Task: estimate the DFT-PBE result for MgZnSe2 (R3m) (remark: without LO-TO splitting).
Answer: ω_max(Γ) 281 cm^-1

Q: What does PET-OMAD-S (machine-learned potential) give for RuIrSi2 (P4/mmm) (remark: without LO-TO splitting)?
A: The ω_max(Γ) is 426 cm^-1.

Task: estimate the DFT-PBEsol result for Ga3Al2As4Sb (R3m) (remark: without LO-TO splitting).
Answer: ω_max(Γ) 371 cm^-1

Task: estimate the DFT-PBEsol result for WMoN2 (P3m1) (remark: without LO-TO splitting).
Answer: ω_max(Γ) 740 cm^-1

Task: estimate the DFT-PBE result for Al3PAs2 (I-4m2) (remark: without LO-TO splitting).
Answer: ω_max(Γ) 416 cm^-1

Q: What does PET-OMat-S (machine-learned potential) give for NbMn (Cmmm) (remark: without LO-TO splitting)?
A: The ω_max(Γ) is 258 cm^-1.

Q: What does MACE-MPA-0+D3(BJ) (machine-learned potential) give for Cu2InAlO4 (P-3m1) (remark: without LO-TO splitting)?
A: The ω_max(Γ) is 732 cm^-1.

Q: What does MACE-MPA-0 (machine-learned potential) give for W2MoSi6 (C2/m) (remark: without LO-TO splitting)?
A: The ω_max(Γ) is 397 cm^-1.

Task: estimate the PET-OMat-S (machine-learned potential) result for Ti6CN5 (C2/m) (remark: without LO-TO splitting).
Answer: ω_max(Γ) 672 cm^-1

Q: What does MACE-MPA-0 (machine-learned potential) give for Zr3MoN4 (P-6m2) (remark: without LO-TO splitting)?
A: The ω_max(Γ) is 551 cm^-1.

Task: estimate the PET-MAD-S 1.6 (machine-learned potential) result for La2SSe2 (P-6m2) (remark: without LO-TO splitting).
Answer: ω_max(Γ) 305 cm^-1

Task: estimate the MACE-MPA-0 (machine-learned potential) result for SnSiO4 (C2221) (remark: without LO-TO splitting).
Answer: ω_max(Γ) 990 cm^-1